DFT results

According to r²SCAN+rVV10 shifted to the HSE06 gap, AtCl3 in Cmc21 has a real part of the refractive index for E ∥ a at 589 nm of 1.75, a real part of the refractive index for E ∥ b at 589 nm of 2.61 and a refractive index along the c axis at 589 nm of 2.67.
At the r²SCAN+rVV10 shifted to the HSE06 gap level, CuSe6Cl2 in P-1 shows a refractive index at 589 nm in a direction 12° from the a axis of 2.23, an index of refraction at 589 nm along a principal axis tilted 13° from b of 2.74 and a refractive index at 589 nm at 29° to the c axis of 3.21.
At the r²SCAN shifted to the HSE06 gap level, Pr2NpO6 in Pnnm, no. 58 shows a real part of the refractive index for E ∥ a at 589 nm of 1.88, a real part of the refractive index for E ∥ b at 589 nm of 1.98 and a refractive index along the c axis at 589 nm of 1.92.
According to r²SCAN+rVV10 shifted to the HSE06 gap, Li2Ba2CeSe5 in C2/m, no. 12 has a refractive index at 589 nm in a direction 12° from the a axis of 2.59, a real part of the refractive index for E ∥ b at 589 nm of 2.88 and a refractive index at 589 nm at 41° to the c axis of 2.94.
According to r²SCAN shifted to the HSE06 gap, Li2SrHfF8 in I-4 has an ordinary refractive index at 589 nm of 1.48 and a refractive index along the c axis at 589 nm of 1.49.
At the r²SCAN+rVV10 shifted to the HSE06 gap level, Mg2CdSnCl8 in P2/m, no. 10 shows a refractive index at 589 nm in a direction 42° from the a axis of 1.94, a refractive index at 589 nm at 42° to the c axis of 1.96 and a real part of the refractive index for E ∥ b at 589 nm of 1.97.
At the r²SCAN+U+rVV10 shifted to the HSE06 gap level, KPbMnBr5 in C2/c, no. 15 shows a refractive index at 589 nm in a direction 33° from the a axis of 1.93, a real part of the refractive index for E ∥ b at 589 nm of 1.96 and a refractive index at 589 nm at 10° to the c axis of 1.97.
According to r²SCAN shifted to the HSE06 gap, Ba4(HF2)(PF6)3F4 in P-1 has a refractive index at 589 nm at 37° to the c axis of 1.44, a refractive index at 589 nm in a direction 46° from the a axis of 1.46 and an index of refraction at 589 nm along a principal axis tilted 36° from b of 1.47.
According to r²SCAN+rVV10 shifted to the HSE06 gap, ZrSnCl6 in R-3, no. 148 has an ordinary refractive index at 589 nm of 2.23 and a refractive index along the c axis at 589 nm of 2.27.
According to r²SCAN shifted to the HSE06 gap, Ca2OBrF in C2/m, no. 12 has a refractive index at 589 nm at 18° to the c axis of 1.72, a real part of the refractive index for E ∥ b at 589 nm of 1.75 and a refractive index at 589 nm in a direction 55° from the a axis of 1.77.
At the r²SCAN+rVV10 shifted to the HSE06 gap level, C36H42Cr in C2, no. 5 shows a real part of the refractive index for E ∥ b at 589 nm of 1.78, a refractive index at 589 nm in a direction 11° from the a axis of 1.87 and a refractive index at 589 nm at 40° to the c axis of 2.00.
According to r²SCAN shifted to the HSE06 gap, KTbCr2O8 in P2_12_12_1, no. 19 has a real part of the refractive index for E ∥ a at 589 nm of 2.13, a real part of the refractive index for E ∥ b at 589 nm of 2.13 and a refractive index along the c axis at 589 nm of 2.09.
At the r²SCAN shifted to the HSE06 gap level, ordered Cs1.5K0.5CdPb in Pm, no. 6 shows a refractive index at 589 nm in a direction 3° from the a axis of 3.03, a refractive index at 589 nm for light polarized nearly perpendicular to the ab plane of 3.68 and a real part of the refractive index for E ∥ b at 589 nm of 3.98.
According to r²SCAN+rVV10 shifted to the HSE06 gap, (NH4)2C8O4F4 in C2/m, no. 12 has a refractive index at 589 nm at 5° to the c axis of 1.52, a n(589 nm) nearly ⊥ bc of 1.83 and a real part of the refractive index for E ∥ b at 589 nm of 1.86.
According to r²SCAN+rVV10 shifted to the HSE06 gap, Rb3Ce2NpS6 in C2/m, no. 12 has a refractive index at 589 nm normal to the ab plane of 2.09, a real part of the refractive index for E ∥ b at 589 nm of 2.38 and a real part of the refractive index for E ∥ a at 589 nm of 2.38.
According to r²SCAN+rVV10 shifted to the HSE06 gap, Fr4HgAs2 in R-3m, no. 166 has an ordinary refractive index at 589 nm of 2.96 and a refractive index along the c axis at 589 nm of 3.66.
According to r²SCAN shifted to the HSE06 gap, Ba(BrO3)2 in C2/c, no. 15 has a refractive index at 589 nm at 16° to the c axis of 1.73, a real part of the refractive index for E ∥ b at 589 nm of 1.74 and a refractive index at 589 nm in a direction 56° from the a axis of 1.86.
At the r²SCAN+rVV10 shifted to the HSE06 gap level, In2H2Te2SO11 in C2/c, no. 15 shows a real part of the refractive index for E ∥ b at 589 nm of 1.87, a refractive index at 589 nm in a direction 31° from the a axis of 1.89 and a refractive index at 589 nm at 49° to the c axis of 1.90.
According to r²SCAN+rVV10 shifted to the HSE06 gap, Li3Y2ScTe6 in C2/m, no. 12 has a refractive index at 589 nm normal to the ab plane of 3.05, a real part of the refractive index for E ∥ b at 589 nm of 3.40 and a real part of the refractive index for E ∥ a at 589 nm of 3.40.
At the r²SCAN shifted to the HSE06 gap level, CaPbCdO2Cl2 in Cm, no. 8 shows a n(589 nm) nearly ⊥ bc of 2.00, a refractive index at 589 nm at 9° to the c axis of 2.04 and a real part of the refractive index for E ∥ b at 589 nm of 2.05.
According to r²SCAN shifted to the HSE06 gap + SOC, Na2BiInS4 in P2/m, no. 10 has a refractive index at 589 nm for light polarized nearly perpendicular to the ab plane of 2.79, a real part of the refractive index for E ∥ b at 589 nm of 3.13 and a refractive index at 589 nm in a direction 4° from the a axis of 3.17.
At the r²SCAN shifted to the HSE06 gap level, Ruddlesden-Popper Ba2PbO4 in I4/mmm shows an ordinary refractive index at 589 nm of 2.14 and a refractive index along the c axis at 589 nm of 2.24.
According to r²SCAN shifted to the HSE06 gap + SOC, PbGaF5 in I4/m, no. 87 has an ordinary refractive index at 589 nm of 1.67 and a refractive index along the c axis at 589 nm of 1.69.
According to r²SCAN shifted to the HSE06 gap, Li2CdUSe4 in P2/m has a refractive index at 589 nm at 34° to the c axis of 2.53, a refractive index at 589 nm in a direction 15° from the a axis of 2.73 and a real part of the refractive index for E ∥ b at 589 nm of 2.84.
At the r²SCAN shifted to the HSE06 gap level, NaNdS2 in R-3m shows an ordinary refractive index at 589 nm of 2.40 and a refractive index along the c axis at 589 nm of 2.25.
At the r²SCAN+rVV10 shifted to the HSE06 gap level, Hg3Se2Br2 in C2/m, no. 12 shows a real part of the refractive index for E ∥ b at 589 nm of 2.64, a refractive index at 589 nm at 20° to the c axis of 2.64 and a refractive index at 589 nm in a direction 21° from the a axis of 2.67.
At the r²SCAN shifted to the HSE06 gap + SOC level, C12H19BiCl2N2 in P-1, no. 2 shows a refractive index at 589 nm in a direction 3° from the a axis of 1.77, an index of refraction at 589 nm along a principal axis tilted 38° from b of 1.83 and a refractive index at 589 nm at 22° to the c axis of 1.89.
According to r²SCAN+rVV10 shifted to the HSE06 gap, Cu2CdSiTe2Se2 in Fmm2 has a real part of the refractive index for E ∥ a at 589 nm of 3.26, a real part of the refractive index for E ∥ b at 589 nm of 3.27 and a refractive index along the c axis at 589 nm of 3.41.
According to r²SCAN shifted to the HSE06 gap, Na3AuO2 in P4_2/mnm, no. 136 has an ordinary refractive index at 589 nm of 1.93 and a refractive index along the c axis at 589 nm of 1.82.
At the r²SCAN+rVV10 shifted to the HSE06 gap level, BaPt2Se3 in P4_12_12, no. 92 shows an ordinary refractive index at 589 nm of 3.04 and a refractive index along the c axis at 589 nm of 3.72.
According to r²SCAN+rVV10 shifted to the HSE06 gap, Sr5GeSb2 in Pnma, no. 62 has a real part of the refractive index for E ∥ a at 589 nm of 3.93, a real part of the refractive index for E ∥ b at 589 nm of 3.60 and a refractive index along the c axis at 589 nm of 4.14.
At the r²SCAN shifted to the HSE06 gap level, LiYSeS in R3m shows an ordinary refractive index at 589 nm of 2.55 and a refractive index along the c axis at 589 nm of 2.43.